hybrid DFT (HSE06) run on CuKCl2, slab cut parallel to the (11-20) plane, roughly 10 angstroms thick, using the ordered phase's crystallographic axes, outermost potassium atoms replaced by sodium finished: theoretical smallest direct gap = 4.761 eV
HSE06+D3 run on PtSSe [C2/m, No. 12], atomically thin sheet, 2L finished: theoretical smallest direct gap = 1.865 eV
BLYP run on MgCdTe2 [Cm] finished: theoretical smallest direct gap = 1.547 eV
hybrid DFT (HSE06) run on Sc3InGaN5 [Imm2], (010) surface, 6.8 Å film finished: theoretical smallest direct gap = 1.976 eV
GW (G0W0@PBEsol) run on TeO3 [C2/m, No. 12], atomically thin sheet, 1-layer-thick film finished: theoretical smallest direct gap = 6.445 eV
vdW-DF3-opt2 run on AgSeO3 [P-1], sheet, 1 layer finished: theoretical smallest direct gap = 0.801 eV
DFT (r2SCAN) run on Bi2Sr2O2Se3 [C2/m, No. 12] finished: theoretical smallest direct gap = 1.551 eV
r2SCAN+D3(BJ) run on HfSn2S4Se2 [C2/m], sheet, 2 layers finished: theoretical smallest direct gap = 1.141 eV
hybrid DFT (HSE06) run on Ag3SiTe4 [I-42m, No. 121], (100) slab, 12.3 Å thick layer finished: theoretical smallest direct gap = 0.629 eV
HISS+SOC run on GaAl3P3As, (11-20) film, about 10 Å thick (on the ordered crystal's own axes), with N for the outermost As finished: theoretical smallest direct gap = 2.979 eV
HSE06+D3 run on NbS2H [R3m], sheet, 4 layers finished: theoretical smallest direct gap = 2.856 eV
hybrid DFT (HSE06) run on CdNa2SiSe4 [I-4, No. 82], (100) slab, 13.4 Å thick layer finished: theoretical smallest direct gap = 2.971 eV
HISS run on NaBTiO4 [I-4, No. 82], (100) slab, 7.4 Å thick layer finished: theoretical smallest direct gap = 3.002 eV
hybrid DFT (HSE06) run on CdCsAs [P4/nmm, No. 129], (100) slab, 9.2 Å thick layer finished: theoretical smallest direct gap = 0.927 eV
hybrid DFT (HSE06) run on TiTl2Cl2Br4 [C2/m, No. 12] finished: theoretical smallest direct gap = 2.708 eV
GW (G0W0@r2SCAN) run on Ga2CaSiN4 [I-42m, No. 121], (100) slab, 7.4 Å thick layer finished: theoretical smallest direct gap = 1.583 eV
HSE12 run on CaB2C2 [I4/mcm, No. 140], (100) slab, 8.0 Å thick layer finished: theoretical smallest direct gap = 2.830 eV
HISS run on Li2Rb3I5 [Immm, No. 71], (010) slab, 9.1 Å thick layer finished: theoretical smallest direct gap = 4.483 eV
sX-LDA run on Bi2S2Te [R3m], sheet, 1 layer finished: theoretical smallest direct gap = 1.454 eV
DFT (LDA) run on ZnRb2AsH [P21/m, No. 11], (100) slab, 13.4 Å thick layer finished: theoretical smallest direct gap = 1.435 eV
r2SCAN+rVV10 run on Hf2Pt3S7Se3 [Cm], sheet, 2 layers finished: theoretical smallest direct gap = 1.003 eV
HSE06+D3 run on HfZrSe3Te [C2/m] finished: theoretical smallest direct gap = 0.386 eV
r2SCAN+SOC run on GaCsSe2 [C2/c, No. 15] finished: theoretical smallest direct gap = 3.032 eV
HISS run on Al3In2P2As3 [C2, No. 5], (100) slab, 18.2 Å thick layer finished: theoretical smallest direct gap = 2.058 eV